Calculations on a Ta atom occupying a Zr lattice site next to a Ca atom occupying a Zr lattice site (Ta_Zr–Ca_Zr) in m-ZrO2 (in its lowest form at each charge) with DD-r2SCAN (remark: not checked against measurements) yield a relaxation volume in charge state -2 with the Fermi level at the valence band maximum of 6.7 Å3 and a relaxation volume for q = -2, E_F at the CBM of 6.1 Å3.
Calculations on a H interstitial next to a Ca atom occupying an Al lattice site (H_i–Ca_Al) in wurtzite AlN in P63mc, no. 186 (in its lowest form at each charge) with DD-r2SCAN (remark: the pair may not be bound; not checked against measurements) yield a relaxation volume in charge state -2 with the Fermi level at the valence band maximum of 16.5 Å3, a relaxation volume for q = -2, E_F at the CBM of 2.5 Å3, a dΔE_f/dε for (001) in-plane biaxial strain (positive in tension), q = -2, ε_F = 0 at the VBM of -575 meV/%, a lowest slope of formation energy vs. tensile strain among defect orientations, uniaxial stress along [100], charge -2, Fermi level at the valence band maximum of -216 meV/% and a strain coefficient of the formation energy (tension positive) for uniaxial loading along [100] with free lateral relaxation, most positive over orientations, charge -2, Fermi level at E_V of -199 meV/%.
With DD-r2SCAN, we obtain for a Sn atom occupying a Ga lattice site next to a Cd atom occupying a Ga lattice site (Sn_Ga–Cd_Ga) in wurtzite GaN (in its lowest form at each charge) (remark: not checked against measurements) an Ω_rel at q = 0 of 14.7 Å3, a dE_f/dε for biaxial strain in the (001) plane, tension positive, q = 0 of -301 meV/%, a rate of change of the formation energy with uniaxial-stress tensile strain along [100], q = 0, lowest value over orientations of -104 meV/% and a dE_f/dε for uniaxial stress ∥ [100] (ε > 0 in tension, q = 0, max. over orientations) of -100 meV/%.
With HSE06 hybrid DFT, we obtain for a La atom occupying a Hf lattice site next to a F atom occupying an O lattice site (La_Hf–F_O) in monoclinic HfO2 (in its lowest form at each charge) (remark: not checked against measurements) a relaxation volume in charge state +1 with the Fermi level at the valence band maximum of 13.9 Å3 and a relaxation volume for q = +1, E_F at the CBM of 13.9 Å3.